* B1 zinc oxide, uniaxial strain ε = +1.5% along [001]: PBEsol E_strained − E_unstrained 0.888 meV atom⁻¹, applied uniaxial stress (σ > 0 for tension) 2.018 GPa
* Se₅Sn₆Te (C2/m, #12), in the Pb₆Se₅Te lattice: r2SCAN computed bandgap energy 0.0 eV
* CaCu₂GeTe₄ (I4̄2m, #121): HSE06 (remark: doubtful) hole effective mass (harmonic mean over directions) 0.464 m_e
* AgCuSn₂ (P4/mmm, #123): PBEsol minimum optical phonon frequency ω_min at the Γ point (imaginary modes negative) 29.04 cm-1
* Br₂F₂KTi (P4/mmm, #123): HSE06 highest spin moment of any atom 0.911 Bohr magnetons
* MgZnZrTiN4 (P2/m): r2SCAN (remark: doubtful) electron effective mass 0.54 m_e
* Cl₆Na₂PbSr (R3, #146), sheared by +3.38% between the [112̄0] and [11̄00] axes: r2SCAN low-frequency dielectric constant 8
* As₂H₂K₃RbZn₂ (Pm, #6), uniaxial strain ε = -3.6% along [001]: r2SCAN low-frequency dielectric constant 9
* Ga2PBi (P-4m2): LDA (VWN) computed bandgap energy 0.0 eV
* CsCuTe (P-6m2): GW (G₀W₀@PBEsol) computed bandgap energy 1.3 eV
* Co₄HfNbSi₄ (Cmmm, #65), uniaxial strain ε = +0.8% along [100]: HSE06 computed bandgap energy 0.0 eV
* AgBaBr₂I (C2/m, #12): PET-OMat-S (machine-learned potential) mean atomic volume 38 A^3/atom
* Ba₂ClH₃ (P3̄m1, #164): LAK mean atomic volume 21 A^3/atom
* tetragonal calcium tungstate, uniaxial strain ε = -1% along [001]: optB88-vdW computed direct gap E_g,dir 3.852 eV
* Sr2PI (P-3m1): PBEsol mean atomic volume 34 A^3/atom
* Ga4NPSbAs (I-4): M06-SX computed direct gap E_g,dir 1.681 eV
* K₃LuNb₂O₈ (P3̄m1, #164): HSE06+BSE (remark: doubtful) ground-state direct-exciton binding energy 1.682 eV, lowest optically allowed excitonic transition energy 4.420 eV, index of refraction at 589 nm (excitons included) 1.890
* AgRbTe (P4/nmm, #129): PBEsol E_form -0.6 eV/atom
* MgMoSe4 (C2/c), +1.5% biaxial strain in the (010) plane: r2SCAN+rVV10 E_strained − E_unstrained 2.627 meV atom⁻¹, half-trace of the in-plane stress tensor (compression negative) 1.198 GPa
* CuInS₄Si (I4̄, #82): PBEsol mean atomic volume 21 A^3/atom
* ordered Sn₀.₇₅Ge₀.₂₅S₂ (C2, #5): PBEsol mean atomic volume 27 A^3/atom
* Lu₂Ti₂O₇ (lutetium titanate) (C2/m, #12), uniaxial strain ε = +3% along [001]: PET-OMat-S (machine-learned potential) E_strained − E_unstrained 5.092 meV atom⁻¹, applied uniaxial stress (σ > 0 for tension) 3.845 GPa
* Br₆HfV (P3̄1m, #162): revTPSS computed bandgap energy 1.0 eV
* Na2CuBi (Cmcm): PET-MAD-S 1.6 (machine-learned potential) (remark: without LO-TO splitting) highest optical phonon frequency at Γ 223 cm-1